With HSE06, we obtain for an interstitial Os atom (Os_{i}) in Si (charge +1, spin 1/2, about D2d symmetry, nucleus: Os with 10 Si at 2.45 to 2.75 Å, part of the defect and with the most spin) (remark: transition-metal guests' couplings missed their lab check; sensitive to the k-mesh; the orbital term is left out, and may be large; the isotropic part lacks core polarization; in a test radical the isotropic part was over 25% off the all-electron value) a dipolar hyperfine coupling constant T of ¹⁸⁹Os (A∥ = A_iso + 2T) of 37.4 MHz.
With LAK, we obtain for LiBaGe2 (space group #62) (structure optimized with r2SCAN, axes chosen so that c > a > b) an average Fermi velocity of 6.72 ×10⁵ m/s.
With rev-vdW-DF2//r²SCAN+rVV10, we obtain for the reaction NiI* + Cl* + HI(g) → NiI2* + HCl(g) at a top Ni atom (originally bonded to 5 Cl) on (10-14)-oriented NiCl2 surface (1.44 nm² supercell) (remark: not checked against measurements) a reaction energy ΔE for taking up the ligand of -0.24 eV.
Calculations on gaseous SeMe(NCO) (name: (isocyanato)(methyl)selenium) with binary-encounter-Bethe (BEB) theory on Hartree-Fock orbitals with an ωB97M-V threshold (remark: not checked against measurements) yield a total electron ionization cross section at 70 eV of 10.7 Å², a total electron ionization cross section at 100 eV of 10.5 Å², a total electron ionization cross section at 200 eV of 8.43 Å², a total electron ionization cross section at 500 eV of 5.00 Å² and a total electron ionization cross section at 1000 eV of 3.05 Å².
With ωB97M-V//ωB97X-D3(BJ), we obtain for the gas-phase dissociation B2(OH)4⁺ → B(OH)2⁺ + B(OH)2 (parent molecule: tetrahydroxydiboron) (remark: not checked against measurements; the ion is at best metastable) a ΔE_diss(0 K) of 1.58 eV.
With CCSD(T)//ωB97X-D3(BJ), we obtain for the gas-phase dissociative electron attachment e⁻ + SbH2(NHMe) → SbH(NHMe) + H⁻ (remark: not checked against measurements) a thermodynamic threshold (T = 0 K) of 1.99 eV.
With ωB97M-V//ωB97X-D3(BJ), we obtain for gaseous SiF2ClI (name: chlorodifluoroiodosilane) a cation relaxation energy (E_relaxed − E_neutral geometry) of -0.39 eV.
With rev-vdW-DF2 with HSE06 band edges, we obtain for interstitial K in 3C-SiC (space group F-43m) (with the pure elements as reservoirs) (remark: a lower state may be missing; not checked against measurements) an energy of defect formation with the Fermi level at the gap centre of 12.81 eV and a most stable charge state with the Fermi level at midgap of 1 e.
With unimolecular rate theory on ωB97M-V//PBE0-D3(BJ), we obtain for gaseous SiF3N(CH3)2 (10 Pa in 100 Pa of N2) (remark: this method missed its lab check on main-group rates) a log10 of the upper limit to the total single-step unimolecular decomposition rate in s⁻¹ at 100 °C of -32.4, a log10 of the upper limit to the total single-step unimolecular decomposition rate in s⁻¹ at 200 °C of -21.6, a log10 of the upper limit to the total single-step unimolecular decomposition rate in s⁻¹ at 300 °C of -14.4, a log10 of the upper limit to the total single-step unimolecular decomposition rate in s⁻¹ at 400 °C of -9.4 and a lower bound on decomposition temperature T_dec, defined by a total one-step unimolecular rate of 0.01 s⁻¹ of 635 °C.
Calculations on wurtzite AlN co-doped with Zn (25% of cation sites) and Zr (25% of cation sites) (no applied stress, one SQS realization with cell contents Al24Zn12Zr12N48) with r2SCAN (remark: the same calculation in r2SCAN+rVV10 missed its lab check) yield a high-frequency dielectric constant perpendicular to the c axis of 5.69 and a high-frequency relative permittivity ε∞ along c of 5.89.
With LAK, we obtain for Rh2B (space group #62) (structure optimized with r2SCAN, axes chosen so that c > a > b) an areal ballistic conductance for transport normal to the (111) plane of 0.645 ×10¹⁵ S/m².
Calculations on atomic chlorine on the bare Ru(0001) surface (surface coverage 0.99 /nm²) with RPBE (remark: the same calculation in r2SCAN+rVV10 missed its lab check) yield a binding energy to the surface (negative if bound) of -3.45 eV and an adsorption energy referenced to half a gas-phase Cl2 molecule of -2.16 eV.